## HCN* on Ni(111)
rev-vdW-DF2 results
shortest C-Ni distance (adsorbate C, surface Ni): 1.99 Å
shortest N-Ni distance (adsorbate N, surface Ni): 1.87 Å
d(C–H) in the adsorbate: 1.10 Å
d(C–N) in the adsorbate: 1.32 Å

## CH2 adsorbed on bare NiAl(110), coverage 1.08 per nm², intact
RPBE results
shortest adsorbate–surface C–Ni distance: 1.99 Å